Computed values

| compound | space group | system | functional | remark | formation energy [eV] |
|---|---|---|---|---|---|
| InAuSc | P-62m | neutral gold vacancy defect (next to 3 In and 6 Sc), supercell size: 27 atoms, reference: pure elements | r2SCAN | - | 2.31 |
| Ir3HfB4 | P-3 | neutral iridium vacancy defect, supercell size: 48 atoms, reference: pure elements | PBEsol | - | 2.69 |
| ScLaMg6 | P4/mmm | neutral scandium-on-lanthanum antisite, supercell size: 32 atoms, reference: pure elements | r2SCAN | - | 0.45 |
| Hf2InCuO6 | R3 | neutral hafnium self-interstitial, supercell size: 70 atoms, reference: pure elements | HSE06+D3(BJ) | doubtful: it includes the strain energy of another functional's geometry | 1.12 |
| Rb4HCl2Br | P2/m | neutral chlorine vacancy defect (site 2 of 2), supercell size: 32 atoms, reference: pure elements | PBEsol | - | 4.34 |
| Ti2Ni9Sb | P4/mmm | neutral Ni vacancy (site 2 of 4), 48-atom cell, from the pure elements | r2SCAN | - | 2.05 |
| Ga3InTe3S | P3m1 | neutral tellurium self-interstitial, supercell size: 32 atoms, reference: pure elements | MACE-MPA-0 (machine-learned potential) | doubtful: it includes the strain energy of another functional's geometry | 2.03 |
| Sn2NiCu3Ag2 | Pm | neutral silver-on-copper antisite (site 3 of 3), supercell size: 32 atoms, reference: pure elements | LDA | doubtful: it includes the strain energy of another functional's geometry | -0.21 |
| PtFe2 | Fd-3m | neutral iron-on-platinum antisite, 24-atom cell, Pt-rich growth conditions | optB88-vdW | doubtful: it includes the strain energy of another functional's geometry | 0.98 |
| Co5NiSe8 | I-4m2 | neutral Co vacancy (4-fold site), 28-atom cell, from the pure elements | MACE-MPA-0 (machine-learned potential) | - | 0.29 |
| Ga2Al2P3As | P1 | neutral P-on-As antisite (next to 2 Al and 2 Ga), 32-atom cell, from the pure elements | PBEsol+D3(BJ) | doubtful: it includes the strain energy of another functional's geometry | -0.23 |
| Ga4SrBaO8 | Imm2 | neutral copper in an interstitial position, supercell size: 28 atoms, reference: pure elements | PBEsol | - | 2.62 |
| YLa6S8 | I4/mmm | neutral yttrium-on-lanthanum antisite, supercell size: 30 atoms, reference: pure elements | PBEsol | - | 0.26 |
| Cu2Pt3Co | Pmm2 | neutral cobalt-on-platinum antisite (next to 4 Co, 1 Cu and 7 Pt), supercell size: 36 atoms, reference: pure elements | r2SCAN+rVV10 | doubtful: it includes the strain energy of another functional's geometry | 0.06 |
| RuMo7N8 | P3m1 | neutral hydrogen in an interstitial position, supercell size: 32 atoms, reference: pure elements | PBEsol | - | 1.66 |
| Mo3WS2Te6 | Cm | neutral molybdenum vacancy defect (site 3 of 3), supercell size: 24 atoms, reference: pure elements | revTPSS | doubtful: it includes the strain energy of another functional's geometry | 3.29 |
| MnCsF4 | P4/n | neutral manganese vacancy defect, supercell size: 24 atoms, reference: pure elements | PBEsol | doubtful: the cell, or its vacuum, may be too small for this result | 6.56 |
| HfPd2Cu | P4/mmm | neutral Cu vacancy, 32-atom cell, from the pure elements | HSE06 | doubtful: it includes the strain energy of another functional's geometry | 0.87 |
| AlGa3Pd4La2 | P-4m2 | neutral palladium vacancy defect (site 3 of 3), supercell size: 30 atoms, reference: pure elements | r2SCAN | - | 2.25 |
| GaCuZr4 | I422 | neutral copper-on-zirconium antisite, supercell size: 24 atoms, reference: pure elements | MACE-MPA-0 (machine-learned potential) | doubtful: it relaxed to a cell whose proportions differ from the given one's by over 8% | 1.12 |
| Ga2In2BAs5 | Cm | neutral arsenic vacancy defect (site 5 of 5), supercell size: 50 atoms, reference: pure elements | LDA | doubtful: it includes the strain energy of another functional's geometry | 1.67 |
| PtLaSi2 | Cmcm | neutral silicon vacancy defect (3-fold site), supercell size: 32 atoms, reference: pure elements | HSE06 | doubtful: it includes the strain energy of another functional's geometry | 1.72 |
| MgBa3O | Pm-3m | neutral magnesium vacancy defect, supercell size: 40 atoms, reference: pure elements | MACE-MPA-0 (machine-learned potential) | doubtful | 0.52 |
| Al13Mg3 | Amm2 | neutral aluminum vacancy defect (site 7 of 7), 32-atom cell, Mg-rich growth conditions | r2SCAN | - | 0.98 |
| Na3PoF | Pm-3m | neutral fluorine vacancy defect, supercell size: 40 atoms, reference: pure elements | PBEsol | - | 5.80 |
| Hf5Sc3N8 | R-3m | neutral hafnium vacancy defect (site 2 of 3), supercell size: 32 atoms, reference: pure elements | MACE-MPA-0 (machine-learned potential) | - | 2.81 |
| Al4CuNi2 | R3m | neutral copper-on-nickel antisite (next to 3 Al, 3 Cu and 6 Ni), supercell size: 28 atoms, reference: pure elements | LDA | doubtful: it includes the strain energy of another functional's geometry | 0.15 |
| BiAu4Pd3 | I4/mmm | neutral bismuth vacancy defect, supercell size: 32 atoms, reference: pure elements | PBEsol | - | 1.43 |
| ZnAuY2 | P4/mmm | neutral yttrium-on-zinc antisite, supercell size: 32 atoms, reference: pure elements | PBEsol | - | 2.09 |
| Ti3Co4Cu | R-3m | neutral Cu-on-Ti antisite (8-fold site), 32-atom cell, from the pure elements | HSE06 | doubtful: it includes the strain energy of another functional's geometry | 0.95 |
| GaNi4Fe3 | I4/mmm | neutral gallium vacancy defect, supercell size: 32 atoms, reference: pure elements | PET-OMat-S (machine-learned potential) | - | 2.06 |
| CdLiRb2F6 | Fm-3m | neutral rubidium self-interstitial, supercell size: 40 atoms, reference: pure elements | LDA | doubtful: it includes the strain energy of another functional's geometry | -2.41 |